First-principles data

formula	space group	case	functional	ΔEf [eV/atom]	experiment
Hg2 S1	Cmcm	-	r²SCAN+rVV10	-0.10	-
Al3 B1 C3	P6_3	-	DFT-r2SCAN	-0.15	-
Fe1 Gd1 O5 Ti1	Pbam	-	r²SCAN+U	-3.01	-
Ba3 O6 W1	Fm-3m	-	DFT-r2SCAN	-2.83	-
As2 K1 Te1	Pnma	spin polarization neglected	r²SCAN+rVV10	-0.51	-
Lu1 Mn1 Re1	Imma	-	DFT-r2SCAN	-0.21	-
Br1 Cl4 N1	R3m	-	r²SCAN+D4	0.21	-
2H-CuFeO2	-	-	DFT-PBE	-0.90	CuFeO2 (R-3m): formation enthalpy -127.3 kcal/mol (single crystal, 298 K)
As1 Cu1 K1 O4	I-4	-	DFT-r2SCAN	-1.41	-
C3H3N3Cl4	C2	-	DFT-r2SCAN	0.01	-
SrBi2O6	P-31m	-	DFT-HSE06	-1.31	-
Ir3 Sb2 Te4	P2_1/c	-	r²SCAN+rVV10	-0.38	-
Br9 Cs3 Lu2	P-3m1	-	DFT-PBE	-1.87	-
Br6 K2 Ni1	Fm-3m	-	r²SCAN+rVV10	-0.95	-
F4 Hf4 O9 Zn3	R3	-	DFT-HSE06	-3.02	-
Rb2 Si1 Te4 Zn1	C2	-	DFT-r2SCAN	-0.75	-
Co2 Cs2 O5	P6_3	-	DFT-r2SCAN	-1.33	-
Br1 Cu1 O2 Sr1	Cmcm	-	r²SCAN+rVV10	-1.82	-
Co2 Ga2 Ge1	P-4c2	-	DFT-r2SCAN	-0.05	-
Al1 C2 Li1 N4	C2/m	-	DFT-PBEsol	-0.55	-
Au2 O4 Pb1	I4_1/a	-	DFT-PBE	-0.50	-
Br6 In1 Lu1 Rb2	P2_1	-	r²SCAN+rVV10	-1.79	-
Na1 O5 P1 Ti1	Cc	-	DFT-r2SCAN	-2.81	-
Ca1 O6 Sr2 Te1	Fm-3m	-	r²SCANh	-2.57	-
Ni7Pd	P4/mmm	-	DFT-r2SCAN	0.03	-
Br3 Lu1	R-3	-	r²SCAN+D4	-2.08	-
Co2 Ni1 S2	C2	-	DFT-r2SCAN	-0.26	-
Pb1 Pt1 Rb1 Tl3	Pmm2	-	DFT-HSE06	-0.10	-
Cs1 Nb1 O6 U1	P2_1/c	-	r²SCAN+U	-3.05	-
O6 Pa2 Sr1	P4/mmm	-	DFT-r2SCAN	-3.74	-
Os1 Te2 Zr2	P-3m1	-	r²SCAN+rVV10	-0.40	-
Na5InS4	P21/m	-	DFT-r2SCAN	-1.23	-